{"formula": "Pd cluster with 5 atoms on Ti(0001)", "case": "lowest form found, unreacted with the surface", "xc": "r2SCAN+rVV10", "remark": "this method missed its lab check; a larger cell may hold a lower, longer shape; the slab's magnetism may be an artefact; this method wrongly makes the bulk metal magnetic", "energy per atom above the bulk-metal reference [eV]": -0.81}